AlGaCa (space group P6₃/mmc) was studied in DFT-r2SCAN (remark: doubtful: it relaxed to a cell whose proportions differ from the given one's by over 8%), where its formation energy per atom equals -0.4 eV per atom.
Within DFT-PBEsol, TaRb₂Br₆ (space group Fm3̄m) is found to have a formation energy per atom of -1.5 eV per atom.
Within DFT-HSE06, SnZnNa₂Se₄ (space group Fmm2) is found to have a formation energy per atom of -0.8 eV per atom.
Lu8Fe2InGa5 (space group I4/mmm) was studied in r²SCAN+rVV10, where its formation energy per atom equals -0.4 eV per atom.
In₂Au₂Sb (space group P3m1) was studied in WC (remark: doubtful: it includes the strain energy of another functional's geometry), where its formation energy per atom equals 0.0 eV per atom.
Within mBEEF, C₅₀H₄₈N₆Se₂ (space group P1̄) (remark: doubtful: it includes the strain energy of another functional's geometry) is found to have a formation energy per atom of 0.0 eV per atom.
Within mBEEF, Hg₄ZnMg₂Te₇ (space group R3m) (remark: doubtful: it includes the strain energy of another functional's geometry) is found to have a formation energy per atom of -0.5 eV per atom.
Within DFT-r2SCAN, NbHf₃N₄ (space group C2/c) is found to have a formation energy per atom of -1.8 eV per atom.